A surface Ga atom (bonded to 3 O, and to Br of the adsorbate; 0.1 Å below the adsorbate-free surface's top heavy atom; Ga-O 1.81 to 1.87 Å, Ga-adsorbate Br 2.41 Å) beside reacted HBr (split into Br (on Ga) and H (on O)) on pristine β-Ga2O3(010) (coverage 0.73 per nm²) was studied in r2SCAN on r2SCAN+rVV10 geometries (remark: the surface is metastable, as it has a lower form; other products may be lower), where its Bader charge of Ga (ground state) equals 1.81 e and its Bader charge of Ga (with the core hole, counting its charge) equals 2.13 e.

Cd substituting for Ga (CdGa) in ZB GaAs (charge -1, atom: Ga with 4 As at 2.41 to 2.47 Å, 4.0 Å from the defect) was studied in DFT (r2SCAN), where its Bader charge of Ga (ground state) equals 0.67 e and its change in the Bader charge of Ga (from the perfect crystal) equals 0.00 e.

Within r2SCAN+rVV10, one Ga atom on free-standing monolayer 1H-MoTe2 with one Te vacancy in the upper face (where it lands from below) is found to have a Bader charge of Ga of 0.46 e, a Hirshfeld moment of Ga of 0.00 μB, a net spin moment of 1 μB and a shortest Ga-Te distance of 2.90 Å.